Computed values

With rev-vdW-DF2, we obtain for an ordered monolayer of the sulfonic acid C4H10O3S (R-SO3H → RSO3* + H*, R = butyl, H* on a surface anion) on bare monoclinic HfO2(001) (3.79 molecules per nm², 1 per cell) a number of tail bonds in the gauche conformation of 0 per cell, an average number of bonds anchoring the adsorbate to the surface of 3 per molecule and an avg. bond length, adsorbate O to substrate Hf of 2.36 Å.
With ωB97M-V/SMD//B3LYP-D4, we obtain for Si–O bond cleavage in Si(NH2)3-OSiH3 (silicon oxynitride cluster model) via acid hydrolysis with H3O⁺ in water (3 extra explicit H2O, [etchant] = 1 M, associative pathway) (remark: this method missed its lab check) a ΔG(INT3, adduct) vs. separated reactants at 25 °C of -110.6 kJ mol⁻¹, a ΔG‡ of TS4 measured from the separated reactants at 25 °C (step with 2 H transfers) of -9.3 kJ mol⁻¹, a G(INT4, adduct) − G(separated reactants) at 25 °C of -10.9 kJ mol⁻¹, a ΔG of TS5 (Si–O cleavage) vs. separated reactants at 25 °C of -7.1 kJ mol⁻¹ and a ΔG of the product complex vs. separated reactants (25 °C) of -70.5 kJ mol⁻¹.
Calculations on Cu on Hf's site in HfZrO4 (Pc) (polar orthorhombic phase, Hf and Zr in alternate (001) planes, charge +1, spin 2, about C1 symmetry, nucleus: Hf with 7 O at 2.09 to 2.21 Å, 3.82 Å from the atom with the most spin) with PBEsol on HSE06 geometries (remark: hardly checked against measurements for such a metal; this charge is never the stable one; a lower, rearranged state exists; not a gapped ground state in this method; the isotropic part lacks core polarization) yield a Hf-177 isotropic HFCC of -2.79 MHz and a dipolar ¹⁷⁷Hf hyperfine coupling constant T (A∥ = a_iso + 2T) of -0.12 MHz.
Calculations on the vacancy-Cu pair (V_Zn–Cu_Zn) in wurtzite zinc oxide (P63mc) (lowest-energy configuration for each charge state) with DD-r²SCAN (remark: not checked against measurements) yield a lowest eigenvalue of the elastic dipole tensor in charge state -2, with the Fermi level at the VBM (positive for lattice expansion) of -0.8 eV, an intermediate principal value of the elastic dipole tensor (positive = expansive) for charge state -2, Fermi level at the VBM of 1.7 eV and a largest principal value of the elastic dipole tensor in charge state -2 with the Fermi level at the VBM (positive for lattice expansion) of 2.2 eV.
Calculations on the reaction CoH(PF3)* → Co(PF3)* + H* on Co(0001) with RPBE//rev-vdW-DF2 (remark: this method puts whole depositions too far uphill; a ligand is bound by another atom than usual; a bond is so stretched that an adsorbate may be little more than its pieces) yield a reaction energy with each species adsorbed separately of -0.16 eV.
Calculations on polar orthorhombic (Pca21) Hf0.5Zr0.5O2 with Ge on 3.12% of the cation sites (stress-free, one quasi-random Zr16Hf15GeO64 cell, lowest unconstrained path found for polarization reversal in 32 formula units) with HSE06 on r²SCAN+rVV10 geometries yield a theoretical E_gap (at the transition state) of 5.90 eV.
Calculations on the gas-phase reaction Zr(nPr)(OMe)3 → ZrH(OMe)3 + propene with transition-state theory on PBE0-D3(BJ) (remark: not checked against measurements) yield a log10[k∞(200 °C)/s⁻¹] of -1.5, a log10[k∞(300 °C)/s⁻¹] of 1.1 and a log10[k∞(400 °C)/s⁻¹] of 2.9.
Calculations on an isolated neutral Sc–Br atom pair (spin-polarized (unrestricted), lowest state found) with scalar-relativistic Hartree-Fock (remark: unlike r2SCAN's) yield a twice the total spin projection (2S_z) at 0.9 Å of 2 and a twice the total spin projection (2S_z) at 1.3 Å of 0.00.
Calculations on the gas-phase reaction Sn(SiH3)Cl3 → SnCl3 + SiH3 with CCSD(T)//PBE0-D3(BJ) yield a bond dissociation enthalpy (BDE) at 298 K of 271.1 kJ mol⁻¹.
With PBE0-D3(BJ)/SMD//B3LYP-D4, we obtain for the aqueous cleavage of the Ge-O bond of Ge(OH)3-OH by HF with H3O⁺ (3 further explicit waters, etchant at 1 mol/L, its parts already together, associative path) (remark: this method missed its lab check) a ΔG of the product complex vs. separated reactants (25 °C) of 11.1 kJ mol⁻¹.
With HSE06, we obtain for an O vacancy (charge +1; the missing O was bonded to 4 In; nearest metals In at 1.9 Å, In at 2.2 Å, In at 2.3 Å, In at 2.4 Å and Ga at 3.4 Å) in a-In–Ga–Zn–O with cation ratio In:Ga:Zn = 3:1:2 (remark: not checked against measurements; a learned potential made the glass; it may ionize in a larger cell) an excess energy over the mean of the next higher and next lower charge states (positive means never the ground state) of 0.00 eV.
With r²SCAN-D4/SMD//B3LYP-D4, we obtain for the aqueous oxidation of the Ge-H bond of Ge(GeH3)2F-H (a cluster model of germanium) by HO2⁻ (3 further explicit waters, etchant at 1 mol/L, multistep oxidation) (remark: this method missed its lab check) a Gibbs free energy of association of the separated reactants into the reactant complex at 25 °C of 12.3 kJ mol⁻¹, a G(adduct intermediate) − G(separated reactants) at 25 °C of -12.4 kJ mol⁻¹, a TS2 free energy relative to the sum of the isolated reactants (H-O forms as Ge-H and O-O break with H transfer, T = 25 °C) of 56.7 kJ mol⁻¹ and a ΔG of the product complex vs. separated reactants (25 °C) of -378.3 kJ mol⁻¹.